{"compound": "clean W(110) surface", "system": "HfI4 adsorbed on a full inhibitor layer of butanethiol (bound by BuSH → C4H9S* + ½ H2; 6.1 per nm²), supercell area of 1.48 nm²", "method": "transition-state theory on optB88-vdW//r2SCAN+rVV10", "remark": "not checked against measurements; with estimated vibrations", "log10 of the first-order rate constant for molecular desorption in s⁻¹ at 150 °C": 12.2}
{"compound": "bare TiN(100) surface", "system": "reaction RuCpEt(CO)2 → Ru(C5H5)Et(CO)* + CO* (RuCpEt(CO)2 = dicarbonyl(cyclopentadienyl)(ethyl)ruthenium) at a full inhibitor layer of butanethiol (bound by BuSH → C4H9S* + ½ H2; 5.6 per nm²), 1.78 nm² supercell, gas pressure 10 Pa", "method": "transition-state theory on rev-vdW-DF2//r2SCAN+rVV10", "remark": "not checked against measurements; a structure isn't fully relaxed; from a constrained structure, not a true saddle; its electronic state is in doubt; other bonds change too; the final products' energy is unknown; the reference layer relaxed to a lower form; with estimated vibrations", "log10 of the net turnover frequency in s⁻¹ at 150 °C, neglecting competing reactions": -66.1, "log10 of the net turnover frequency in s⁻¹ at 250 °C, neglecting competing reactions": -53.9, "log10 of the net turnover frequency in s⁻¹ at 350 °C, neglecting competing reactions": -45.5}
{"compound": "a-Al₂O₃/O-Co(C₅H₅)* with 7.2 OH nm⁻², formed via O-H* + CoCp2 → O-Co(C₅H₅)* + CpH", "system": "H2 adsorbed, supercell area of 1.11 nm²", "method": "r2SCAN+rVV10", "remark": "includes a rearrangement of the surface; one patch of a glass that a learned potential made; the precursor's own reaction is doubtful; the slab has a lower form", "minimum H(molecule)–Co(surface) distance [Å]": 1.59, "Δd/d0 of the molecule's most elongated H-H bond upon adsorption [%]": 16, "adsorbate net charge from Bader analysis [e]": -0.01}
{"compound": "ruthenium (0001) surface with an ordered (2×2) oxygen adlayer in hcp hollows at 1/4 monolayer coverage", "system": "MoO2Cl2 adsorbed on a full inhibitor layer of aniline (bound by aniline → C6H6N* + ½ H2; 4.0 per nm²), 1.76 nm² supercell, gas pressure 10 Pa", "method": "transition-state theory on r2SCAN+rVV10", "remark": "not checked against measurements; with estimated vibrations", "log10 θ_mol,eq (fractional, non-reactive) at 400 °C": -7.9}
{"compound": "a-HfO₂ (6.7 OH/nm²)", "system": "reaction [C4H10O3Si]H* + HfCl4 → [C4H10O3Si]HfCl3* + HCl at a full inhibitor layer of butyltrihydroxysilane (bound by Si(nBu)(OH)3 + OH* → SiC4H11O3* + H2O; 4.2 per nm²), less one molecule per cell,, 1.19 nm² supercell, gas pressure 10 Pa", "method": "transition-state theory on rev-vdW-DF2//r2SCAN+rVV10", "remark": "not checked against measurements; an unconfirmed saddle; one patch of a glass that a learned potential made; the reference layer relaxed to a lower form; with estimated vibrations", "log10 of the net turnover frequency in s⁻¹ at 150 °C, neglecting competing reactions": -0.7, "log10 of the net turnover frequency in s⁻¹ at 250 °C, neglecting competing reactions": 1.6, "log10 of the net turnover frequency in s⁻¹ at 350 °C, neglecting competing reactions": 1.6}
{"compound": "amorphous Si₃N₄ with surface densities of 4.3 NH₂ and 4.3 NH per nm²", "system": "reaction N-H* + Ru(EtCp)2 → N-Ru(EtCp)* + EtCpH (Ru(EtCp)2 = bis(ethylcyclopentadienyl)ruthenium) at a full inhibitor layer of octylphosphonic acid (bound by OctPO3H2 + NH2* → PC8H18O3* + NH3; 4.3 per nm²), 1.16 nm² supercell, gas pressure 10 Pa", "method": "transition-state theory on rev-vdW-DF2//r2SCAN+rVV10", "remark": "not checked against measurements; from a constrained structure, not a true saddle; its edge-sharing tetrahedra may be unusually reactive; one patch of a glass that a learned potential made; other bonds change too; the final products' energy is unknown; the slab has a lower form; with estimated vibrations", "log10 of the net turnover frequency in s⁻¹ at 150 °C, neglecting competing reactions": -96.3, "log10 of the net turnover frequency in s⁻¹ at 250 °C, neglecting competing reactions": -78.2, "log10 of the net turnover frequency in s⁻¹ at 350 °C, neglecting competing reactions": -65.8}
{"compound": "alpha-cristobalite SiO₂(101) with 4.9 surface hydroxyls per nm² present as single silanols", "system": "MoCl5 adsorbed on a full inhibitor layer of (dimethylamino)trimethylsilane (bound by SiMe3(NMe2) + H* → SiC3H9* + C2H7N; 2.5 per nm²), supercell area of 1.63 nm²", "method": "r2SCAN+rVV10", "remark": "not checked against measurements", "ΔE_ads for the molecularly adsorbed state (negative = stable) [eV]": -0.48}
{"compound": "Ge(100)-(2×1), with one H on each dimer atom", "system": "reaction Ge-H* + MoOCl4 → Ge-(MoOCl4·H)*, 1.28 nm² cell, gas at 10 Pa", "method": "transition-state theory on r2SCAN+rVV10", "remark": "this method missed its lab check on sticking probabilities; a higher saddle may lie on the way; an electron probably moves on adsorption; the product can fall back, so it assumes a further step that takes 1 s; with estimated vibrations", "log10 of the net turnover frequency in s⁻¹ at 150 °C, neglecting competing reactions": -11.8, "log10 of the net turnover frequency in s⁻¹ at 250 °C, neglecting competing reactions": -12.1, "log10 of the net turnover frequency in s⁻¹ at 350 °C, neglecting competing reactions": -12.3, "log10 of the net turnover frequency in s⁻¹ at 450 °C, neglecting competing reactions": -12.4}
{"compound": "amorphous Ta2O5 with 4.7 OH per nm², carrying the product of O-H* + Ru(EtCp)(NC4H4) → O-Ru(EtCp)* + pyrrole", "system": "reaction Ru(EtCp)* + H2 → RuH* + EtCpH, 1.27 nm² cell, gas at 10 Pa", "method": "transition-state theory on HSE06-D3(BJ)//r2SCAN+rVV10", "remark": "not checked against measurements; a lower path may exist; one patch of a glass that a learned potential made; the slab has a lower form", "Arrhenius activation energy of the surface reaction starting from the adsorbed state at 250 °C [eV]": 1.48, "log10[k(250 °C)/s⁻¹] for the adsorbed precursor state reacting": -1.7, "log10 of the reverse rate constant in s⁻¹ at 250 °C": 4.1, "base-10 logarithm of the per-site forward rate in s⁻¹ at 250 °C, assuming no reverse reaction": -9.2}
{"compound": "wurtzite-type CoO(0001) surface with a bridging OH coverage of 5.7 nm⁻² (model of the native oxide of Co)", "system": "reaction MoCl5 → MoCl5* (between the inhibitors) at a full inhibitor layer of aniline (bound by aniline + OH* → C6H6N* + H2O; 3.6 per nm²), 1.40 nm² supercell, gas pressure 10 Pa", "method": "transition-state theory on r2SCAN+rVV10", "remark": "not checked against measurements; from a constrained structure, not a true saddle; its electronic state is in doubt; the adsorbed precursor is ionized, so this holds only at about one per cell; the top may be a constrained point on the way into the layer; with estimated vibrations", "log₁₀ of the Arrhenius prefactor for the surface reaction starting from the adsorbed state, in s⁻¹, at 400 °C": 12.1}
{"compound": "Si(100)-(2×1):H with one H per dimer atom", "system": "reaction Mo(NtBu)2(NMe2)2 → MoC12H30N4(H)* (in which the surface's Si-H bond parts, with what it took from the surface in brackets; Mo(NtBu)2(NMe2)2 = bis(tert-butylimido)bis(dimethylamido)molybdenum), 2.36 nm² supercell, gas pressure 10 Pa", "method": "transition-state theory on rev-vdW-DF2//r2SCAN+rVV10", "remark": "this method missed its lab check on sticking probabilities; from a constrained structure, not a true saddle; with estimated vibrations", "log10[k(250 °C)/s⁻¹] for the adsorbed precursor state reacting": 9.4}
{"compound": "OH/H-terminated Si₀.₅Ge₀.₅(100) (Si-OH and Ge-H on every dimer, alternating from side to side along the row)", "system": "Mo(CO)6 adsorbed, 1.22 nm² supercell, gas pressure 10 Pa", "method": "transition-state theory on ωB97M-V//r2SCAN+rVV10", "remark": "not checked against measurements; one random arrangement of the alloy", "log10 θ_mol,eq (fractional, non-reactive) at 250 °C": -7.3}
{"compound": "disordered RuO2 layer on Ru(0001), with 3.8 OH per nm² (a model of ruthenium's native oxide)", "system": "bis(tert-butylimido)bis(dimethylamido)molybdenum adsorbed, 1.57 nm² cell, gas at 10 Pa", "method": "transition-state theory on optB88-vdW//r2SCAN+rVV10", "remark": "not checked against measurements; includes a change of the surface's moments; its electronic state is in doubt; one patch of a glass that a learned potential made", "log10 θ_mol,eq (fractional, non-reactive) at 250 °C": 0.0}
{"compound": "clean WC(0001) (W-terminated)", "system": "(cyclopentadienyl)tris(dimethylamido)hafnium adsorbed, supercell area of 0.88 nm²", "method": "r2SCAN+rVV10", "shift in the slab cell's dipole moment caused by adsorption (positive end towards vacuum counted as positive) [e Å]": 0.99, "Δφ on adsorption [eV]": -2.05, "zero-point correction to the adsorption energy, ΔE_ZPE [eV]": 0.02, "harmonic ΔS of adsorption at 250 °C and 1 bar [J/(mol K)]": -315}
{"compound": "Mo(110)-(2×1)-O (0.5 ML, threefold hollow sites)", "system": "reaction MoCl5 → MoCl4* + Cl* at a full inhibitor layer of butanethiol (bound by BuSH → C4H9S* + ½ H2; 5.0 per nm²), less one molecule per cell,, supercell area of 1.82 nm²", "method": "optB88-vdW//r2SCAN+rVV10", "remark": "not checked against measurements; a product has no bond to the surface, and might desorb; the reference layer relaxed to a lower form", "final-state energy with products adsorbed, relative to reactants at infinite separation [eV]": -1.49}
{"compound": "W native oxide, modeled as a-WO₃ with 4.1 OH/nm²", "system": "reaction O-H* + Mo(NMe2)4 → O-Mo(NMe2)3* + HNMe2 (Mo(NMe2)4 = tetrakis(dimethylamido)molybdenum), 1.46 nm² supercell, gas pressure 10 Pa", "method": "transition-state theory on HSE06-D3(BJ)//r2SCAN+rVV10", "remark": "r2SCAN+rVV10 missed its lab check on sticking probabilities; a lower path may exist; its electronic state is in doubt; one patch of a glass that a learned potential made", "log10 of the net turnover frequency in s⁻¹ at 150 °C, neglecting competing reactions": 4.2, "log10 of the net turnover frequency in s⁻¹ at 250 °C, neglecting competing reactions": 4.1, "log10 of the net turnover frequency in s⁻¹ at 350 °C, neglecting competing reactions": 4.1, "log10 of the net turnover frequency in s⁻¹ at 450 °C, neglecting competing reactions": 4.1}
{"compound": "amorphous MoO3 with 4.1 OH per nm² (a model of molybdenum's native oxide), carrying the product of O-H* + MoO2(acac)2 → O-MoO2(acac)* + Hacac", "system": "reaction MoO2(acac)* + H2 → MoHO(OH)(acac)*, supercell area of 1.46 nm²", "method": "ωB97M-V//r2SCAN+rVV10", "remark": "not checked against measurements; one patch of a glass that a learned potential made; the precursor's own reaction is doubtful", "transition-state energy relative to the separated reactants [eV]": 1.88, "final-state energy with products adsorbed, relative to reactants at infinite separation [eV]": 0.48}
{"compound": "bare Cu(100)", "system": "reaction Ru(EtCp)2 → C14H17Ru* + H* (by C-H scission; Ru(EtCp)2 = bis(ethylcyclopentadienyl)ruthenium) at a full inhibitor layer of butanethiol (bound by BuSH → C4H9S* + ½ H2; 5.9 per nm²), 1.01 nm² cell", "method": "rev-vdW-DF2//r2SCAN+rVV10", "remark": "not checked against measurements; a surface atom is drawn up, over an unknown barrier; crowded by its periodic images; from a constrained structure, not a true saddle; its electronic state is in doubt", "activation energy Ea referenced to the adsorbed state [eV]": 4.45}
{"compound": "amorphous TiO2 with 4.1 OH per nm², carrying the product of O-H* + Mo(NMe2)4 → O-Mo(NMe2)3* + HNMe2", "system": "reaction Mo(NMe2)3* + H2 → MoH(NMe2)2* + HNMe2, 1.46 nm² cell", "method": "rev-vdW-DF2//r2SCAN+rVV10", "remark": "not checked against measurements; one patch of a glass that a learned potential made; the precursor's own reaction is doubtful", "final-state energy with products adsorbed, relative to reactants at infinite separation [eV]": 0.02, "reaction energy from the separated reactants to the separated products, with the surface annealed [eV]": 0.99}